H$_2$Mg$_2$SiO$_5$ in No. 44, +1% biaxial strain in the (001) plane by HSE06@PBE => calculated band gap 6.17 eV
ordered Zr$_{0.25}$Ti$_{0.75}$O$_2$ in No. 21, -1.2% biaxial strain in the (100) plane by GFN1-xTB (tight binding) (remark: doubtful) => mean electron effective mass 1.22 electron masses
breathing pyrochlore Cr$_4$GaCuS$_8$, +1% uniaxial strain along [111] by GGA-PBE => volume 17.8 Å³ per atom
ordered W$_{0.5}$Mo$_{0.5}$ in No. 65, +2% biaxial strain in the (100) plane, other dimensions held by vdW-DF-cx => density of states at the Fermi level 0.534 states/eV per atom, mean Fermi velocity 7.784 10⁵ m/s
cesium silver oxide (Cs$_3$AgO) in No. 194 by LDA (remark: doubtful) => hole mass (harmonic mean over directions) 6.889 m_e
tungsten rhenium selenide (WReSe$_4$) in No. 187 by r²SCAN => density of states within about 0.2 eV of the Fermi level 0.548 states/eV per atom
CoNi$_3$Al$_4$ intermetallic in No. 146 by MS2 (remark: doubtful: it includes the strain energy of another functional's geometry) => formation energy -0.54 eV per atom
Pd$_8$PI in No. 81, +2% uniaxial strain along [110] by GGA-PBEsol => density of states within about 0.2 eV of the Fermi level 0.486 states/eV per atom